Simulation summary

According to the study of adsorption in BEEF-vdW (on RPBE's structures), the (010) surface of Ba3Al2Si2 (space group Immm) (slab: large) has a Bayesian error estimate σ for the adsorption energy of sulfur (BEEF-vdW) of 0.34 eV. According to the study of adsorption in BEEF-vdW (on RPBE's structures), the (111) surface of Cu3Au-type PdCu3 has a Bayesian error estimate σ for the adsorption energy of sulfur (BEEF-vdW) of 0.19 eV.